First-principles data

With r2SCAN meta-GGA, we obtain for BaCr5S8 (C2/m) a calculated energy gap of 0.00 eV.